DFT results

- alpha-quartz SiO2 (P3221), N on O's site, charge 0, spin 1/2, about C1 symmetry, nucleus: O with 2 Si at 1.61 Å, 2.69 Å from the atom with the most spin, the higher in isotropic coupling's size of 2 such: DD-PBE0 on HSE06 geometries Fermi contact hyperfine coupling a_iso of ¹⁷O -4.61 MHz, oxygen-17 anisotropic hyperfine constant b, defined by A∥ = a + 2b -5.37 MHz, ¹⁷O C_Q -5.42 MHz, Voronoi spin population of the atom 0.027 electrons
- m-hafnia, Mo interstitial (Mo_i), charge -3, spin 1/2, about C1 symmetry, nucleus: O with 4 Hf at 2.17 to 2.28 Å and 1 Mo at 2.23 Å, 2.23 Å from the atom with the most spin: DD-PBE0 on HSE06 geometries (remark: this charge is never the stable one) Fermi contact hyperfine coupling a_iso of ¹⁷O -43.5 MHz, oxygen-17 anisotropic hyperfine constant b, defined by A∥ = a + 2b -3.42 MHz, ¹⁷O C_Q -1.57 MHz, Voronoi spin population of the atom 0.024 electrons
- sapphire (aluminum oxide), Ge substitutional on Al (Ge_Al), charge -2, spin 1/2, about C3 symmetry, nucleus: O with 3 Al at 1.78 to 1.86 Å, 2.73 Å from the atom with the most spin, mean of 3 alike: PBEsol on HSE06 geometries (remark: this charge is never the stable one) Fermi contact hyperfine coupling a_iso of ¹⁷O -30.9 MHz, oxygen-17 anisotropic hyperfine constant b, defined by A∥ = a + 2b -4.53 MHz, ¹⁷O C_Q 3.08 MHz, Voronoi spin population of the atom 0.042 electrons